| Crystal | Space group | Theory | Result |
|---|---|---|---|
| PbZnSn2Cl8 | P-1 | r2SCAN+rVV10 | m*_DOS,h 2.9 m0; valence band effective density of states Nv at 300 K 1.3e+20 per cm³; splitting of the top two valence bands 0.18 eV |
| Ga1 I1 S1 | Pca2_1 | r2SCAN+rVV10 | m*_DOS,h 4.0 m0; valence band effective density of states Nv at 300 K 2e+20 per cm³; splitting of the top two valence bands 0.00 eV |
| S1 Se1 Sn1 | Pmn2_1 | r2SCAN+rVV10 | m*_DOS,h 1.7 m0; valence band effective density of states Nv at 300 K 5.6e+19 per cm³; splitting of the top two valence bands 0.00 eV |
| As1 At1 Au1 | P-1 | r2SCAN+rVV10 | m*_DOS,h 0.97 m0; valence band effective density of states Nv at 300 K 2.4e+19 per cm³; splitting of the top two valence bands 0.65 eV |
| C6H5O7PSSn2 | P-1 | r2SCAN+rVV10 | m*_DOS,h 5.2 m0; valence band effective density of states Nv at 300 K 3e+20 per cm³; splitting of the top two valence bands 0.09 eV |
| O4 Sn3 | P2_1/c | r2SCAN+rVV10 | m*_DOS,h 3.7 m0; valence band effective density of states Nv at 300 K 1.8e+20 per cm³; splitting of the top two valence bands 0.00 eV |
| Tl-2212 (Tl2Ba2CaCu2O8) | - | HSE06 | m*_DOS,h 2.9 m0; valence band effective density of states Nv at 300 K 1.2e+20 per cm³ |
| CaAu2SiTe4 | I222 | r2SCAN+rVV10 | m*_DOS,h 1.2 m0; valence band effective density of states Nv at 300 K 3.2e+19 per cm³; splitting of the top two valence bands 0.29 eV |